When a Zn atom (bonded to 4 O; 3.44 Å from the defect) at interstitial H (charge -1; as a hydroxyl; nearest metals Ga at 2.3 Å, Zn at 2.4 Å, Ga at 2.6 Å, Ga at 2.7 Å and Zn at 2.8 Å) in amorphous Ga-Zn oxide (Ga:Zn = 1:2) is calculated with HSE06 on r2SCAN geometries (remark: such values missed their lab check; a learned potential made the glass; it may ionize in a larger cell; metals trap two of the electrons, and in HSE06 such forms are almost never as stable as charge +1), the ⁶⁷Zn quadrupolar coupling constant C_Q is 18.6 MHz. We ran HSE06 on r2SCAN geometries on a Zn atom (bonded to 4 O; 2.52 Å from the defect) at an O vacancy holding two H (charge +2; as one H on metal and a hydroxyl; the missing O was bonded to 1 In, 1 Ga and 2 Zn; nearest metals Zn at 2.0 Å, Zn at 2.0 Å, In at 2.2 Å, Ga at 2.4 Å and Zn at 3.4 Å) in amorphous In-Ga-Zn oxide (In:Ga:Zn = 1:1:2) (remark: such values missed their lab check; a learned potential made the glass) and found that its ⁶⁷Zn quadrupolar coupling constant C_Q is 18.0 MHz. When a Zn atom (bonded to 4 O; 3.99 Å from the defect) at an O vacancy holding one H (charge -1; as H on metal; the missing O was bonded to 4 In; nearest metals In at 2.0 Å, In at 2.2 Å, In at 2.3 Å, In at 2.6 Å and Zn at 3.5 Å) in amorphous oxide of In and Zn in the atomic ratio 2:1 is calculated with LAK on r2SCAN geometries (remark: such values missed their lab check; a learned potential made the glass; it may ionize in a larger cell; metals trap two of the electrons, and in HSE06 such forms are almost never as stable as charge +1), the ⁶⁷Zn quadrupolar coupling constant C_Q is 15.1 MHz. When a Zn atom (bonded to 4 O at 1.93 to 2.02 Å) in amorphous oxide of In and Zn in the atomic ratio 1:3 (no defects, quench #5) is calculated with r2SCAN with semicore states (remark: such values missed their lab check; a learned potential made the glass), the ⁶⁷Zn quadrupolar coupling constant C_Q is 30.2 MHz. When a Zn atom (bonded to 5 O at 1.91 to 2.19 Å) in amorphous InGaZnO_x (In/Ga/Zn molar ratio 1/1/4) (no defects, quench #6) is calculated with r2SCAN with semicore states (remark: such values missed their lab check; a learned potential made the glass; the sign means little, as η is near 1), the ⁶⁷Zn quadrupolar coupling constant C_Q is 22.0 MHz. When a Zn atom (bonded to 4 O; 3.39 Å from the defect) at an O vacancy (charge 0; the missing O was bonded to 2 Ga and 1 Zn; nearest metals Ga at 1.5 Å, Ga at 1.5 Å, Zn at 2.1 Å, Zn at 3.0 Å and Zn at 3.4 Å) in amorphous oxide of Ga and Zn in the atomic ratio 1:5 is calculated with HSE06 on r2SCAN geometries (remark: such values missed their lab check; a learned potential made the glass; the sign means little, as η is near 1), the ⁶⁷Zn quadrupolar coupling constant C_Q is 18.3 MHz. When a Zn atom (bonded to 4 O; 2.38 Å from the defect) at interstitial H (charge -1; as a hydroxyl; nearest metals Zn at 2.4 Å, Zn at 2.4 Å, In at 2.6 Å, In at 2.7 Å and Zn at 2.7 Å) in amorphous oxide of In and Zn in the atomic ratio 1:2 is calculated with HSE06 on r2SCAN geometries (remark: such values missed their lab check; a learned potential made the glass; it may ionize in a larger cell; metals trap two of the electrons, and in HSE06 such forms are almost never as stable as charge +1; includes a lasting rearrangement of the glass), the ⁶⁷Zn quadrupolar coupling constant C_Q is -22.6 MHz. When a Zn atom (bonded to 4 O; 2.38 Å from the defect) at interstitial H (charge -1; as a hydroxyl; nearest metals Zn at 2.2 Å, Zn at 2.3 Å, Zn at 2.4 Å, Zn at 2.5 Å and Zn at 2.8 Å) in amorphous oxide of Ga and Zn in the atomic ratio 1:1 is calculated with r2SCAN meta-GGA (remark: such values missed their lab check; a learned potential made the glass; metals trap two of the electrons; includes a lasting rearrangement of the glass), the ⁶⁷Zn quadrupolar coupling constant C_Q is -10.4 MHz and the quadrupolar asymmetry parameter ηQ is 0.86. When a Zn atom (bonded to 4 O; 3.95 Å from the defect) at an O vacancy holding one H (charge -1; as H on metal; the missing O was bonded to 2 In and 2 Zn; nearest metals Zn at 1.5 Å, In at 1.7 Å, Zn at 2.1 Å, In at 2.5 Å and In at 3.5 Å) in amorphous InGaZnO_x (In/Ga/Zn molar ratio 2/1/3) is calculated with LAK on r2SCAN geometries (remark: such values missed their lab check; a learned potential made the glass; it may ionize in a larger cell; metals trap two of the electrons, and in HSE06 such forms are almost never as stable as charge +1), the ⁶⁷Zn quadrupolar coupling constant C_Q is 25.7 MHz. We ran LAK on r2SCAN geometries on a Zn atom (bonded to 4 O; 2.76 Å from the defect) at interstitial H (charge -1; as a hydroxyl; nearest metals Zn at 2.4 Å, Zn at 2.5 Å, Zn at 2.7 Å, Zn at 2.8 Å and In at 2.8 Å) in amorphous In-Zn oxide (In:Zn = 1:5) (remark: such values missed their lab check; a learned potential made the glass; it may ionize in a larger cell; metals trap two of the electrons, and in HSE06 such forms are almost never as stable as charge +1; includes a lasting rearrangement of the glass) and found that its ⁶⁷Zn quadrupolar coupling constant C_Q is -26.2 MHz. When a Zn atom (bonded to 4 O; 3.35 Å from the defect) at interstitial H (charge -1; as a hydroxyl; nearest metals Ga at 2.5 Å, Ga at 2.5 Å, Ga at 2.6 Å, Ga at 3.0 Å and Ga at 3.1 Å) in amorphous Ga-Zn oxide (Ga:Zn = 2:1) is calculated with HSE06 on r2SCAN geometries (remark: such values missed their lab check; a learned potential made the glass; metals trap two of the electrons; includes a lasting rearrangement of the glass), the ⁶⁷Zn quadrupolar coupling constant C_Q is 17.3 MHz. When a Zn atom (bonded to 3 O and 1 H; to 4 O without the defect; 2.21 Å from the defect) at interstitial H (charge -1; as H on metal; nearest metals Ga at 1.6 Å, Zn at 2.2 Å, Zn at 2.6 Å, Ga at 3.1 Å and Ga at 3.2 Å) in amorphous In-Ga-Zn oxide (In:Ga:Zn = 1:2:1) is calculated with LAK on r2SCAN geometries (remark: such values missed their lab check; a learned potential made the glass; usually not the lowest form at this charge; includes a lasting rearrangement of the glass), the ⁶⁷Zn quadrupolar coupling constant C_Q is 38.4 MHz. We ran LAK on r2SCAN geometries on a Zn atom (bonded to 4 O; 2.46 Å from the defect) at interstitial H (charge -1; as a hydroxyl; nearest metals Zn at 2.5 Å, Zn at 2.6 Å, Ga at 2.7 Å, In at 2.7 Å and In at 2.8 Å) in amorphous In-Ga-Zn oxide (In:Ga:Zn = 5:1:6) (remark: such values missed their lab check; a learned potential made the glass; it may ionize in a larger cell; metals trap two of the electrons, and in HSE06 such forms are almost never as stable as charge +1; includes a lasting rearrangement of the glass) and found that its ⁶⁷Zn quadrupolar coupling constant C_Q is 30.3 MHz. We ran HSE06 on r2SCAN geometries on a Zn atom (bonded to 4 O; 2.36 Å from the defect) at interstitial H (charge -1; as a hydroxyl; nearest metals Zn at 2.4 Å, In at 2.5 Å, Zn at 2.6 Å, Zn at 3.0 Å and In at 3.0 Å) in amorphous InGaZnO_x (In/Ga/Zn molar ratio 2/1/2) (remark: such values missed their lab check; a learned potential made the glass; it may ionize in a larger cell; metals trap two of the electrons, and in HSE06 such forms are almost never as stable as charge +1; includes a lasting rearrangement of the glass; the sign means little, as η is near 1) and found that its ⁶⁷Zn quadrupolar coupling constant C_Q is -11.6 MHz. When a Zn atom (bonded to 4 O; to 5 O without the defect; 3.52 Å from the defect) at an O vacancy holding one H (charge +1; as H on metal; the missing O was bonded to 1 Ga and 3 Zn; nearest metals Zn at 1.6 Å, Ga at 2.3 Å, Zn at 2.5 Å, Ga at 3.0 Å and Zn at 3.2 Å) in amorphous In-Ga-Zn oxide (In:Ga:Zn = 1:3:6) is calculated with HSE06 on r2SCAN geometries (remark: such values missed their lab check; a learned potential made the glass), the ⁶⁷Zn quadrupolar coupling constant C_Q is 15.9 MHz. We ran HSE06 on r2SCAN geometries on a Zn atom (bonded to 5 O; 2.48 Å from the defect) at an O vacancy (charge 0; the missing O was bonded to 1 In, 2 Ga and 1 Zn; nearest metals Ga at 1.8 Å, In at 1.8 Å, Zn at 2.5 Å, Ga at 2.5 Å and Ga at 3.5 Å) in amorphous InGaZnO_x (In/Ga/Zn molar ratio 3/2/1) (remark: such values missed their lab check; a learned potential made the glass) and found that its ⁶⁷Zn quadrupolar coupling constant C_Q is 26.5 MHz. We ran HSE06 on r2SCAN geometries on a Zn atom (bonded to 4 O; 2.12 Å from the defect) at an O vacancy holding one H (charge +1; as H on metal; the missing O was bonded to 2 In, 1 Ga and 1 Zn; nearest metals Ga at 1.6 Å, Zn at 2.1 Å, In at 2.4 Å, In at 2.5 Å and Ga at 3.2 Å) in amorphous InGaZnO_x (In/Ga/Zn molar ratio 4/1/1) (remark: such values missed their lab check; a learned potential made the glass) and found that its ⁶⁷Zn quadrupolar coupling constant C_Q is -30.8 MHz. We ran r2SCAN meta-GGA on a Zn atom (bonded to 4 O; 2.62 Å from the defect) at an O vacancy with one H 2.0 Å away (charge -1; as H on metal; the missing O was bonded to 3 In and 1 Zn; the metals nearest to the vacant site are Zn at 1.5 Å, In at 2.0 Å, In at 2.3 Å, In at 2.8 Å and In at 3.0 Å) in amorphous oxide of In and Zn in the atomic ratio 1:1 (remark: such values missed their lab check; a learned potential made the glass; it may ionize in a larger cell; metals trap two of the electrons, and in HSE06 such forms are almost never as stable as charge +1; the sign means little, as η is near 1) and found that its ⁶⁷Zn quadrupolar coupling constant C_Q is -12.3 MHz and its quadrupolar asymmetry parameter ηQ is 0.92.